LDA gives Hf2PtPb (P4/mmm) (remark: doubtful: it includes the strain energy of another functional's geometry) a mixing enthalpy with respect to Pm-3m Hf3Pb and Pm-3m Pt3Pb of -323.9 meV/atom.

RPA@r2SCAN gives HfPbPt2 (No. 123) (remark: doubtful: the cell and its end members may not have kept one structure) a mixing enthalpy with respect to Pm-3m Hf3Pb and Pm-3m Pt3Pb of -291.5 meV/atom.